DFT results

| crystal | space group | system | theory | remark | result |
|---|---|---|---|---|---|
| Sc6O | P-31m, #162 | uniaxially strained by -4.5% along [0001] | r2SCAN+D3(BJ)-ATM | - | density of states within about 0.2 eV of the Fermi level 1.311 states/eV per atom; energy relative to the unstrained cell 15.78 meV/atom; uniaxial stress, positive in tension -5.576 GPa |
| Pd2HfSr | P4/mmm, #123 | - | GGA-PBEsol | - | density of states within about 0.2 eV of the Fermi level 0.597 states/eV per atom; mean Fermi velocity 4.438 10⁵ m/s |
| CuPdLa2 | P4/mmm, #123 | - | HSE | - | density of states within about 0.2 eV of the Fermi level 0.819 states/eV per atom; mean Fermi velocity 4.851 10⁵ m/s; shear modulus (Hill average) 17.30 GPa; Young's modulus (Hill average) 47.37 GPa; elastic constant C11 92.07 GPa; elastic constant C12 45.44 GPa |
| Hf3Te2 | I4/mmm, #139 | ε_biax = +0.75% in the (001) plane | rVV10 | - | density of states within about 0.2 eV of the Fermi level 0.579 states/eV per atom; energy relative to the unstrained cell 1.806 meV/atom; mean in-plane stress, positive in tension 1.465 GPa |
| ordered PbSi0.5Ge1.5 | Cm, #8 | under an applied pressure of 6 GPa | HSE | - | density of states within about 0.2 eV of the Fermi level 0.014 states/eV per atom |
| diyttrium carbide electride | - | - | r²SCAN | - | density of states within about 0.2 eV of the Fermi level 0.779 states/eV per atom; mean Fermi velocity 2.345 10⁵ m/s |
| ZnPtSb | F-43m | - | r²SCAN | - | density of states within about 0.2 eV of the Fermi level 0.329 states/eV per atom; mean Fermi velocity 9.711 10⁵ m/s; Drude plasma energy (mean over directions) 6.672 eV; resistivity times mean free path, ρλ (mean over directions) 11.67 10⁻¹⁶ Ω m² |
| Ir3NiSc4 | I4/mmm, #139 | - | GGA-PBEsol | - | density of states within about 0.2 eV of the Fermi level 0.422 states/eV per atom; shear modulus (Hill average) 63.77 GPa; Young's modulus (Hill average) 169.5 GPa; elastic constant C11 251.3 GPa; elastic constant C12 102.7 GPa; elastic constant C13 142.0 GPa |
| AlPt7 | Fm-3m, #225 | - | DFT-LDA | doubtful | density of states within about 0.2 eV of the Fermi level 1.117 states/eV per atom |
| Y2PdGe | Amm2 | - | AM05 | - | density of states within about 0.2 eV of the Fermi level 0.554 states/eV per atom; mean Fermi velocity 3.253 10⁵ m/s |
| AlAu | P-6m2, #187 | - | HSE12s | - | density of states within about 0.2 eV of the Fermi level 0.246 states/eV per atom; mean Fermi velocity 13.29 10⁵ m/s |
| Rh3Sn | Pm-3m | - | r²SCAN | - | density of states within about 0.2 eV of the Fermi level 0.926 states/eV per atom; mean Fermi velocity 3.530 10⁵ m/s; Drude plasma energy (mean over directions) 4.965 eV; resistivity times mean free path, ρλ (mean over directions) 8.751 10⁻¹⁶ Ω m² |
| FeCoNi2 | P4/mmm | -1% biaxial strain in the (001) plane | HISS | doubtful: it relaxed to a cell whose proportions differ from the given one's by over 8% | density of states within about 0.2 eV of the Fermi level 0.321 states/eV per atom; spin polarisation near the Fermi level -54.24 %; largest spin moment on one atom 3.431 μB; energy relative to the unstrained cell 0.867 meV/atom; mean in-plane stress, positive in tension -1.320 GPa |
| PbAlLa2 | Amm2, #38 | - | MS0 | - | density of states within about 0.2 eV of the Fermi level 0.951 states/eV per atom; mean Fermi velocity 2.391 10⁵ m/s |
| YCuIn3 | I4mm | - | MS-PBEl | - | density of states within about 0.2 eV of the Fermi level 0.215 states/eV per atom |
| SnCrS2 | R-3m, #166 | - | GGA-PBEsol | not the ground state | density of states within about 0.2 eV of the Fermi level 0.475 states/eV per atom; mean Fermi velocity 4.229 10⁵ m/s; spin polarisation near the Fermi level 71.67 %; shear modulus (Hill average) 21.22 GPa; Young's modulus (Hill average) 57.76 GPa; elastic constant C11 102.7 GPa |
| GaIn2As2Sb | P-3m1, #164 | - | r2SCAN+SOC | - | density of states within about 0.2 eV of the Fermi level 0.428 states/eV per atom |
| W2Nb3 | I4/mmm, #139 | - | r²SCAN | - | density of states within about 0.2 eV of the Fermi level 0.815 states/eV per atom |
| NbTaCSe2 | P3m1, #156 | - | rev-vdW-DF2 | - | density of states within about 0.2 eV of the Fermi level 0.196 states/eV per atom; shear modulus (Hill average) 45.49 GPa; Young's modulus (Hill average) 111.3 GPa; elastic constant C11 250.3 GPa; elastic constant C12 48.06 GPa; elastic constant C13 17.99 GPa |
| Al3Cu3Pt2 | P-62m, #189 | using the Ni2Cu3Al3 cell parameters | optB88-vdW | - | density of states within about 0.2 eV of the Fermi level 0.255 states/eV per atom |
| InNb | P21/m, #11 | - | HSE | - | density of states within about 0.2 eV of the Fermi level 0.297 states/eV per atom; mean Fermi velocity 4.835 10⁵ m/s |
| ordered Ba0.5Sr0.5Ni2 | Immm, #71 | - | HSE12s | doubtful: the average over energy may be far from the value at the Fermi level itself, and can even change the other way | density of states within about 0.2 eV of the Fermi level 0.313 states/eV per atom |
| Co2Zn2Ge | P-3m1 | -2.4% uniaxial strain along [11-20] | HISS | - | density of states within about 0.2 eV of the Fermi level 0.344 states/eV per atom; energy relative to the unstrained cell 4.345 meV/atom; uniaxial stress, positive in tension -4.182 GPa |
| C54 TiSi2 | Fddd | -1.2% uniaxial strain along [100] | GGA-PBEsol | - | density of states within about 0.2 eV of the Fermi level 0.368 states/eV per atom; energy relative to the unstrained cell 1.929 meV/atom; uniaxial stress, positive in tension -3.953 GPa |